interface of GeSn (Sn content 3.125%) with SiSn (Sn content 9.375%), pseudomorphic on Ge(001) / HSE06 with spin–orbit coupling (remark: the electron barrier from the first layer into the second missed its lab check) / calculated Eg(Si₀.₉₀₆₂₅Sn₀.₀₉₃₇₅) 0.662 eV
interface of Si with GeSn (Sn content 12.5%), pseudomorphic on Ge(001) / HSE06 with spin–orbit coupling (remark: the electron barrier from the first layer into the second missed its lab check) / calculated Eg(Ge₀.₈₇₅Sn₀.₁₂₅) 0.461 eV